First-principles data

Within r²SCAN+rVV10, Cmce Ga(100) on Fm-3m KCl(100) is found to have a d_min (film–substrate) of 3.00 angstrom and an interface dipole Δ of 0.733 eV. dicalcium aluminate (010)/ferroelectric orthorhombic hafnium oxide (110) was studied in r²SCAN+rVV10 with HSE06 band edges, where its barrier height for holes going from Ca2Al2O5 to HfO2 equals 0.593 eV and its barrier height for electrons going from HfO2 to Ca2Al2O5 equals -0.159 eV. InGaAs (56.25% In)/In0.9375Al0.0625As0.5P0.5, pseudomorphic on InP(001) was studied in HSE06+SOC, where its barrier height for electrons going from In0.5625Ga0.4375As to In0.9375Al0.0625As0.5P0.5 equals 0.178 eV, its barrier height for holes going from In0.5625Ga0.4375As to In0.9375Al0.0625As0.5P0.5 equals 0.193 eV, its computed Eg(In0.5625Ga0.4375As) equals 0.601 eV and its computed Eg(In0.9375Al0.0625As0.5P0.5) equals 0.972 eV. Within HSE06 with r²SCAN's spin-orbit shift, tin monoxide/gallium(II) sulfide bilayer is found to have a computed Eg(GaS) of 3.30 eV and a computed Eg(SnO) of 3.96 eV. AlGaAs2(001) [zincblende (100)] contacted by TiAlN2(001) [rock salt (100)] was studied in r²SCAN+rVV10 with HSE06 band edges (remark: this method failed a lab check: a barrier's change between two metals on one substrate), where its n-type Schottky barrier height equals 0.742 eV and its p-type Schottky barrier height equals 1.01 eV. Within r²SCAN+rVV10, yttrium diboride (10-10)/Ba4Ta2O9(0001) (remark: this method failed a lab check: work of separation) is found to have a work of separation of 0.906 J/m2. gallium(III) selenide (010)/AlInP2(100) [zincblende (110)] was studied in r²SCAN+rVV10 with HSE06 band edges, where its barrier height for holes going from Ga2Se3 to AlInP2 equals -0.455 eV and its barrier height for electrons going from AlInP2 to Ga2Se3 equals -0.586 eV. tetragonal hafnium oxide (100)/cubic germanium telluride (110) was studied in r²SCAN+rVV10 with HSE06 band edges, where its barrier height for holes going from HfO2 to GeTe equals -3.82 eV and its barrier height for electrons going from GeTe to HfO2 equals 2.20 eV.